Simulation summary

When Cl occupying Si sites at the (011) twin plane in C54 TiSi2 (0.88 nm⁻² solute, setting a < b < c) is calculated with r²SCAN, the minimum Cl-Ti distance is 2.49 Å, the minimum Cl-Si distance is 2.84 Å, the net atomic charge of the Cl solute from Bader analysis is -0.82 e and the GB expansion along the plane normal, referenced to the clean GB is 0.02 Å.